First-principles data

According to rev-vdW-DF2, one substitutional nitrogen atom on the molybdenum sublattice 0.1 Å beneath the Mo/Si-terminated (110) facet of tetragonal-phase MoSi2 (off-site relaxation of N) (remark: this method missed its lab check on pure metals; metastable, as the impurity lies over 1 eV lower away from the site) has a substitution energy of N for Mo (N referenced to gas-phase NH3 minus 3/2 H2, Mo to solid Mo) of 2.03 eV and an E_seg (vs. equivalent site 4.6 Å deep, negative when this site is preferred) of -2.84 eV.
According to rev-vdW-DF2, Cu in place of one Si atom 5.1 Å below the Si-terminated PtSi(011) surface (axes b < a < c) (remark: this method missed its lab check on pure metals) has a Cu-for-Si substitution energy vs. solid copper and silicon of 0.55 eV.
According to rev-vdW-DF2, Pt substituting for one Ni atom at a depth of 4.3 Å in Al-terminated NiAl(100) (remark: this method missed its lab check on pure metals; the clean slab may be magnetic) has a substitution energy of Pt for Ni relative to solid Pt and ferromagnetic bulk Ni of -0.50 eV.
At the RPBE on rescaled rev-vdW-DF2 geometries level, Hf substituting for one Nb atom at a depth of 0.7 Å in Si-terminated NbSi2(10-12) (remark: the same calculation in rev-vdW-DF2 missed its lab check on pure metals) shows a Hf-for-Nb substitution energy vs. solid hafnium and niobium of 0.12 eV and an E_seg (vs. equivalent site 4.1 Å deep, negative when this site is preferred) of -0.21 eV.
At the BEEF-vdW on rescaled rev-vdW-DF2 geometries level, a single Ag_Si defect 4.4 Å beneath the Si-terminated (111) surface of C54-TiSi2 (unit cell with a < b < c) (remark: the same calculation in rev-vdW-DF2 missed its lab check on pure metals; the clean surface is partly reconstructed) shows an Ag-for-Si substitution energy vs. solid silver and silicon of 2.16 eV.
According to r2SCAN+rVV10 on rescaled rev-vdW-DF2 geometries, H_Al in Al3Sc(111) (top surface layer, Al/Sc-terminated) (H sits at the side of the vacancy, whose formation is included) (remark: the same calculation in rev-vdW-DF2 missed its lab check on pure metals; metastable, as the impurity lies lower away from the site) has a substitution energy (H taken from gaseous ½ H2, Al returned to solid Al) of 0.70 eV and an E_seg (vs. equivalent site 4.9 Å deep, negative when this site is preferred) of -0.99 eV.
At the RPBE on r2SCAN geometries level, substitutional W on the Ni site in amorphous Ni50Ta50 (averaged over sites) (remark: not checked against measurements; a learned potential made the glass; only 2 sites gave a value) shows an E_f of the substitutional defect relative to bulk W and bulk Ni of 1.17 eV.
According to r2SCAN+rVV10 on rescaled rev-vdW-DF2 geometries, Al substituting for one Zr atom at a depth of 4.3 Å in Si-terminated ZrSi2(021) (axes c < a < b) (remark: the same calculation in rev-vdW-DF2 missed its lab check on pure metals) has an Al-for-Zr substitution energy vs. solid aluminum and zirconium of 4.21 eV.